{"formula": "cadmium zinc nitride (Cd2ZnN2)", "sg": "No. 139", "xc": "PET-MAD-S 1.6 (machine-learned potential)", "heat of formation [eV/atom]": 0.29}
{"formula": "TaNb2C3", "sg": "P-3m1", "xc": "AM05", "remark": "doubtful: it includes the strain energy of another functional's geometry", "heat of formation [eV/atom]": -0.63}